First-principles data

| formula | space group | functional | result |
|---|---|---|---|
| Ba3Bi4O12 | Im-3m, No. 229 | r2SCAN | signed spin polarisation of the current (majority +, minority −) 0.00 %; minimum plasma frequency over all directions 3.16 eV; max. eigenvalue of the ωp tensor 3.16 eV; resistivity–MFP product 44.9 10⁻¹⁶ Ω m²; best-axis ρλ product 44.9 10⁻¹⁶ Ω m²; highest ρλ among the transport axes 44.9 10⁻¹⁶ Ω m² |
| V2GaN | P63/mmc, No. 194 | r2SCAN | signed spin polarisation of the current (majority +, minority −) 0.00 %; minimum plasma frequency over all directions 1.94 eV; max. eigenvalue of the ωp tensor 3.10 eV; resistivity–MFP product 15.0 10⁻¹⁶ Ω m²; best-axis ρλ product 12.3 10⁻¹⁶ Ω m²; highest ρλ among the transport axes 27.1 10⁻¹⁶ Ω m² |
| AgAsSe2 | R-3m, No. 166 | r²SCAN+rVV10 | signed spin polarisation of the current (majority +, minority −) 0.00 %; r.m.s. velocity on the Fermi surface 2.75 10⁵ m/s; minimum plasma frequency over all directions 0.31 eV; plasma frequency ωp along a 0.37 eV; b-axis plasma frequency 0.37 eV; ωp (E ∥ c) 0.31 eV |
| YHf3N4 | P63/mmc, No. 194 | r2SCAN | signed spin polarisation of the current (majority +, minority −) 0.00 %; minimum plasma frequency over all directions 4.67 eV; max. eigenvalue of the ωp tensor 6.37 eV; resistivity–MFP product 12.8 10⁻¹⁶ Ω m²; best-axis ρλ product 9.5 10⁻¹⁶ Ω m²; highest ρλ among the transport axes 15.5 10⁻¹⁶ Ω m² |
| LiSr2Ge3 | Fmmm, No. 69 | r²SCAN+rVV10 | signed spin polarisation of the current (majority +, minority −) 0.00 %; r.m.s. velocity on the Fermi surface 2.96 10⁵ m/s; minimum plasma frequency over all directions 1.12 eV; resistivity–MFP product 88.2 10⁻¹⁶ Ω m²; best-axis ρλ product 57.7 10⁻¹⁶ Ω m²; highest ρλ among the transport axes 152.7 10⁻¹⁶ Ω m² |
| alpha-molybdenum digermanide | - | r²SCAN+rVV10 | signed spin polarisation of the current (majority +, minority −) 0.00 %; r.m.s. velocity on the Fermi surface 3.23 10⁵ m/s; minimum plasma frequency over all directions 1.28 eV; resistivity–MFP product 98.4 10⁻¹⁶ Ω m²; best-axis ρλ product 88.3 10⁻¹⁶ Ω m²; highest ρλ among the transport axes 106.4 10⁻¹⁶ Ω m² |
| ordered In0.4Ga0.6 | R-3m, No. 166 | r2SCAN | signed spin polarisation of the current (majority +, minority −) 0.00 %; minimum plasma frequency over all directions 7.53 eV; max. eigenvalue of the ωp tensor 8.63 eV; resistivity–MFP product 8.9 10⁻¹⁶ Ω m²; best-axis ρλ product 8.3 10⁻¹⁶ Ω m²; highest ρλ among the transport axes 10.3 10⁻¹⁶ Ω m² |
| In3Se2 | R-3m | r²SCAN+rVV10 | signed spin polarisation of the current (majority +, minority −) 0.00 %; r.m.s. velocity on the Fermi surface 5.70 10⁵ m/s; minimum plasma frequency over all directions 2.76 eV; resistivity–MFP product 30.1 10⁻¹⁶ Ω m²; best-axis ρλ product 29.1 10⁻¹⁶ Ω m²; highest ρλ among the transport axes 32.4 10⁻¹⁶ Ω m² |
| Nb2SnC MAX phase | P63/mmc | r2SCAN | signed spin polarisation of the current (majority +, minority −) 0.00 %; minimum plasma frequency over all directions 3.80 eV; max. eigenvalue of the ωp tensor 6.08 eV; resistivity–MFP product 11.7 10⁻¹⁶ Ω m²; best-axis ρλ product 9.6 10⁻¹⁶ Ω m²; highest ρλ among the transport axes 21.1 10⁻¹⁶ Ω m² |
| Ba2RhCu | P63/mmc, No. 194 | r²SCAN+rVV10 | signed spin polarisation of the current (majority +, minority −) 0.00 %; r.m.s. velocity on the Fermi surface 4.24 10⁵ m/s; minimum plasma frequency over all directions 1.76 eV; resistivity–MFP product 52.3 10⁻¹⁶ Ω m²; best-axis ρλ product 35.9 10⁻¹⁶ Ω m²; highest ρλ among the transport axes 67.7 10⁻¹⁶ Ω m² |
| MnP-type platinum silicide | - | r2SCAN | signed spin polarisation of the current (majority +, minority −) 0.00 %; minimum plasma frequency over all directions 4.59 eV; max. eigenvalue of the ωp tensor 5.00 eV; resistivity–MFP product 17.1 10⁻¹⁶ Ω m²; best-axis ρλ product 15.4 10⁻¹⁶ Ω m²; highest ρλ among the transport axes 19.2 10⁻¹⁶ Ω m² |
| Ta2Se3 | P21/m | r²SCAN+rVV10 | signed spin polarisation of the current (majority +, minority −) 0.00 %; r.m.s. velocity on the Fermi surface 3.01 10⁵ m/s; minimum plasma frequency over all directions 1.44 eV; resistivity–MFP product 36.0 10⁻¹⁶ Ω m²; best-axis ρλ product 20.1 10⁻¹⁶ Ω m²; highest ρλ among the transport axes 76.4 10⁻¹⁶ Ω m² |
| kotulskite (palladium monotelluride) | - | r²SCAN+rVV10 | signed spin polarisation of the current (majority +, minority −) 0.00 %; r.m.s. velocity on the Fermi surface 6.35 10⁵ m/s; minimum plasma frequency over all directions 5.08 eV; resistivity–MFP product 11.3 10⁻¹⁶ Ω m²; best-axis ρλ product 8.1 10⁻¹⁶ Ω m²; highest ρλ among the transport axes 14.1 10⁻¹⁶ Ω m² |
| ZrTi2Sb | P42/mmc, No. 131 | r2SCAN | signed spin polarisation of the current (majority +, minority −) 0.00 %; minimum plasma frequency over all directions 2.63 eV; max. eigenvalue of the ωp tensor 3.89 eV; resistivity–MFP product 13.9 10⁻¹⁶ Ω m²; best-axis ρλ product 10.3 10⁻¹⁶ Ω m²; highest ρλ among the transport axes 16.8 10⁻¹⁶ Ω m² |
| Ba3Ga3As | Imm2, No. 44 | r2SCAN | signed spin polarisation of the current (majority +, minority −) 0.00 %; minimum plasma frequency over all directions 0.72 eV; max. eigenvalue of the ωp tensor 2.65 eV; resistivity–MFP product 48.9 10⁻¹⁶ Ω m²; best-axis ρλ product 25.4 10⁻¹⁶ Ω m²; highest ρλ among the transport axes 290.8 10⁻¹⁶ Ω m² |
| Ca8N5 | C2/m | r2SCAN | signed spin polarisation of the current (majority +, minority −) -15 %; minimum plasma frequency over all directions 1.06 eV; max. eigenvalue of the ωp tensor 1.32 eV; resistivity–MFP product 97.4 10⁻¹⁶ Ω m²; best-axis ρλ product 74.5 10⁻¹⁶ Ω m²; highest ρλ among the transport axes 141.7 10⁻¹⁶ Ω m² |
| Nb3AuAl3 | Cmcm, No. 63 | r2SCAN | signed spin polarisation of the current (majority +, minority −) 0.00 %; minimum plasma frequency over all directions 2.32 eV; max. eigenvalue of the ωp tensor 3.40 eV; resistivity–MFP product 23.6 10⁻¹⁶ Ω m²; best-axis ρλ product 17.8 10⁻¹⁶ Ω m²; highest ρλ among the transport axes 35.1 10⁻¹⁶ Ω m² |
| dinickel boride (Ni2B) | I4/mcm, No. 140 | r2SCAN | signed spin polarisation of the current (majority +, minority −) 0.00 %; minimum plasma frequency over all directions 4.69 eV; max. eigenvalue of the ωp tensor 5.79 eV; resistivity–MFP product 7.8 10⁻¹⁶ Ω m²; best-axis ρλ product 5.8 10⁻¹⁶ Ω m²; highest ρλ among the transport axes 9.3 10⁻¹⁶ Ω m² |
| Mo3S3Br | R-3 | r²SCAN+rVV10 | signed spin polarisation of the current (majority +, minority −) 0.00 %; r.m.s. velocity on the Fermi surface 1.91 10⁵ m/s; minimum plasma frequency over all directions 1.46 eV; resistivity–MFP product 39.4 10⁻¹⁶ Ω m²; best-axis ρλ product 36.5 10⁻¹⁶ Ω m²; highest ρλ among the transport axes 46.9 10⁻¹⁶ Ω m² |
| Ti5Nb3 | P4/mmm, No. 123 | r2SCAN | signed spin polarisation of the current (majority +, minority −) 0.00 %; minimum plasma frequency over all directions 2.70 eV; max. eigenvalue of the ωp tensor 3.42 eV; resistivity–MFP product 12.7 10⁻¹⁶ Ω m²; best-axis ρλ product 11.1 10⁻¹⁶ Ω m²; highest ρλ among the transport axes 18.0 10⁻¹⁶ Ω m² |
| SrRhAl4 | Pmma | r2SCAN | signed spin polarisation of the current (majority +, minority −) 0.00 %; minimum plasma frequency over all directions 3.24 eV; max. eigenvalue of the ωp tensor 4.54 eV; resistivity–MFP product 21.5 10⁻¹⁶ Ω m²; best-axis ρλ product 17.1 10⁻¹⁶ Ω m²; highest ρλ among the transport axes 29.7 10⁻¹⁶ Ω m² |
| Hf2O | P-31m, No. 162 | r2SCAN | signed spin polarisation of the current (majority +, minority −) 0.00 %; minimum plasma frequency over all directions 2.03 eV; max. eigenvalue of the ωp tensor 3.54 eV; resistivity–MFP product 31.0 10⁻¹⁶ Ω m²; best-axis ρλ product 18.2 10⁻¹⁶ Ω m²; highest ρλ among the transport axes 47.8 10⁻¹⁶ Ω m² |
| Lu2Pd3Ga | P-3m1, No. 164 | r2SCAN | signed spin polarisation of the current (majority +, minority −) 0.00 %; minimum plasma frequency over all directions 4.91 eV; max. eigenvalue of the ωp tensor 5.53 eV; resistivity–MFP product 11.8 10⁻¹⁶ Ω m²; best-axis ρλ product 10.6 10⁻¹⁶ Ω m²; highest ρλ among the transport axes 12.5 10⁻¹⁶ Ω m² |
| Nb2AlB6 | P6/mmm, No. 191 | r²SCAN+rVV10 | signed spin polarisation of the current (majority +, minority −) 0.00 %; r.m.s. velocity on the Fermi surface 6.32 10⁵ m/s; minimum plasma frequency over all directions 4.97 eV; resistivity–MFP product 10.5 10⁻¹⁶ Ω m²; best-axis ρλ product 9.2 10⁻¹⁶ Ω m²; highest ρλ among the transport axes 14.7 10⁻¹⁶ Ω m² |
| NbMo4 | R-3m, No. 166 | r2SCAN | signed spin polarisation of the current (majority +, minority −) 0.00 %; minimum plasma frequency over all directions 7.25 eV; max. eigenvalue of the ωp tensor 7.47 eV; resistivity–MFP product 8.1 10⁻¹⁶ Ω m²; best-axis ρλ product 7.6 10⁻¹⁶ Ω m²; highest ρλ among the transport axes 8.3 10⁻¹⁶ Ω m² |
| HfFeGe | P-62m, No. 189 | r2SCAN | signed spin polarisation of the current (majority +, minority −) -18 %; minimum plasma frequency over all directions 1.97 eV; max. eigenvalue of the ωp tensor 2.80 eV; resistivity–MFP product 27.2 10⁻¹⁶ Ω m²; best-axis ρλ product 19.2 10⁻¹⁶ Ω m²; highest ρλ among the transport axes 34.4 10⁻¹⁶ Ω m² |
| Nb3C2 | R-3m, No. 166 | r²SCAN+rVV10 | signed spin polarisation of the current (majority +, minority −) 0.00 %; r.m.s. velocity on the Fermi surface 6.27 10⁵ m/s; minimum plasma frequency over all directions 4.78 eV; resistivity–MFP product 12.3 10⁻¹⁶ Ω m²; best-axis ρλ product 10.4 10⁻¹⁶ Ω m²; highest ρλ among the transport axes 13.5 10⁻¹⁶ Ω m² |
| ZrPdSb | Pnma, No. 62 | r2SCAN | signed spin polarisation of the current (majority +, minority −) 0.00 %; minimum plasma frequency over all directions 2.01 eV; max. eigenvalue of the ωp tensor 2.87 eV; resistivity–MFP product 28.3 10⁻¹⁶ Ω m²; best-axis ρλ product 21.5 10⁻¹⁶ Ω m²; highest ρλ among the transport axes 39.5 10⁻¹⁶ Ω m² |
| Zr4Pd2N | Fd-3m | r2SCAN | signed spin polarisation of the current (majority +, minority −) 0.00 %; minimum plasma frequency over all directions 2.04 eV; max. eigenvalue of the ωp tensor 2.04 eV; resistivity–MFP product 26.2 10⁻¹⁶ Ω m²; best-axis ρλ product 26.2 10⁻¹⁶ Ω m²; highest ρλ among the transport axes 26.2 10⁻¹⁶ Ω m² |
| Zr4NbZn3 | P4/mmm, No. 123 | r2SCAN | signed spin polarisation of the current (majority +, minority −) 0.00 %; minimum plasma frequency over all directions 2.27 eV; max. eigenvalue of the ωp tensor 4.24 eV; resistivity–MFP product 13.8 10⁻¹⁶ Ω m²; best-axis ρλ product 10.8 10⁻¹⁶ Ω m²; highest ρλ among the transport axes 30.8 10⁻¹⁶ Ω m² |
| Y5BeS4 | I4/m, No. 87 | r2SCAN | signed spin polarisation of the current (majority +, minority −) 0.00 %; minimum plasma frequency over all directions 2.54 eV; max. eigenvalue of the ωp tensor 2.72 eV; resistivity–MFP product 34.2 10⁻¹⁶ Ω m²; best-axis ρλ product 30.4 10⁻¹⁶ Ω m²; highest ρλ among the transport axes 36.5 10⁻¹⁶ Ω m² |
| Nb3Al2 | P4/mbm, No. 127 | r²SCAN+rVV10 | signed spin polarisation of the current (majority +, minority −) 0.00 %; r.m.s. velocity on the Fermi surface 4.85 10⁵ m/s; minimum plasma frequency over all directions 2.80 eV; resistivity–MFP product 19.0 10⁻¹⁶ Ω m²; best-axis ρλ product 10.7 10⁻¹⁶ Ω m²; highest ρλ among the transport axes 31.3 10⁻¹⁶ Ω m² |